{"compound": "Ti", "space_group": "P6₃/mmc", "system": "substitutional Li (Li(Ti))", "method": "DFT (r2SCAN)", "μ(Li) [μB]": 0, "defect relaxation volume [Å^3]": -1.8, "shortest lithium-titanium distance [Å]": 2.87}